First-principles data

Compound  Symmetry  Case  Theory  Average outward displacement of the defect's nearest neighbors [angstrom]  Maximum host-atom displacement [angstrom]
Al12MoNbTi2  Pmmm  neutral Al-on-Ti antisite defect, simulation box of 32 atoms  GGA-PBEsol  0.031  0.051